Q: What does MACE-MPA-0 (machine-learned potential) give for AgNi2VS4 in #111 (remark: without LO-TO splitting)?
A: The ω_max(Γ) is 367 cm^-1.